First-principles data

optPBE-vdW predicts that W8CoNi (P4/m) (1 + 1 superlattice) has a DOS near E_F (about ±0.4 eV) of 0.947 states/eV per atom, a DOS spin polarization near E_F of -6.09 % and a highest spin moment of any atom of 1.175 μ_B.
OFR2 gives D03 TaW₃ a DOS near E_F (about ±0.4 eV) of 0.410 states/eV per atom.
AM05 predicts that Ca₂Pd₄SnGeSi₂ (P4mm, tetragonal) (2 + 2 superlattice) has a DOS near E_F (about ±0.4 eV) of 0.509 states/eV per atom.
PBEsol predicts that NiSnBi2 (P3m1) has a DOS near E_F (about ±0.4 eV) of 0.591 states/eV per atom.